First-principles data

[SevenNet-l3i5 (machine-learned potential)] Cs4Zn2SnSi in Amm2 (remark: doubtful: it relaxed to a cell whose proportions differ from the given one's by over 8%): ω_max(Γ) of the simulation cell = 308.0 cm^-1, Cs2ZnSi–Cs2ZnSn mixing energy (Cmcm endmembers as reference) = 5.046 meV/atom
[DFT (PBEsol)] AlB6Ga2 in R-3m (remark: doubtful): ω_max(Γ) of the simulation cell = 923.5 cm^-1
[r2SCAN meta-GGA] F3Mn in Pm-3m: ω_max(Γ) of the simulation cell = 540.0 cm^-1, largest atomic spin magnetic moment = 3.573 μ_B [experiment: F3Mn (monoclinic, C2/c): ordered moment 4 μB (for Mn, 4.2 K)]
[r2SCAN meta-GGA] AsGaIn3P3 in Pm: ω_max(Γ) of the simulation cell = 347.2 cm^-1, In3GaP4–In3GaAs4 mixing energy (Pmm2 endmembers as reference) = 4.048 meV/atom
[HSE06 hybrid DFT] La3S3SeTe2Tl3 in Cm: ω_max(Γ) of the simulation cell = 224.2 cm^-1, LaTlSSe–LaTlSTe mixing energy (R3m endmembers as reference) = 1.760 meV/atom
[r2SCAN meta-GGA] B4 MgS: ω_max(Γ) of the simulation cell = 354.5 cm^-1
[DFT (PBEsol)] Al3As2InP2 in Cmm2: ω_max(Γ) of the simulation cell = 407.1 cm^-1
[DFT (PBEsol)] monoclinic O2Zr in P21/c (remark: doubtful: two programs disagree under PBEsol): ω_max(Γ) of the simulation cell = 736.4 cm^-1
[DFT (PBEsol)] Al2AsGaP2 in I-4m2: ω_max(Γ) of the simulation cell = 438.1 cm^-1
[DFT (PBEsol)] ordered Si0.375Ge0.625 in P-43m: ω_max(Γ) of the simulation cell = 399.0 cm^-1, mixing enthalpy (reference states: Ge and Si, both in space group Fd-3m) = 14.02 meV/atom
[r2SCAN meta-GGA] AgAuPSbSr2 in Cm: ω_max(Γ) of the simulation cell = 236.1 cm^-1, Sr2Ag2PSb–Sr2Au2PSb mixing energy (P-6m2 endmembers as reference) = 3.549 meV/atom
[r2SCAN meta-GGA] ordered Si0.5Ge0.5 in Imm2: ω_max(Γ) of the simulation cell = 472.1 cm^-1
[MACE-MPA-0 (machine-learned potential)] Ag3Bi2O6Tl in C2/m: ω_max(Γ) of the simulation cell = 479.4 cm^-1
[rVV10] BiSBr in P-1: ω_max(Γ) of the simulation cell = 268.1 cm^-1
[DFT (PBEsol)] AuF3 in R-3m: ω_max(Γ) of the simulation cell = 541.7 cm^-1
[HSE06 hybrid DFT] InAsO4 in Cmmm: ω_max(Γ) of the simulation cell = 821.6 cm^-1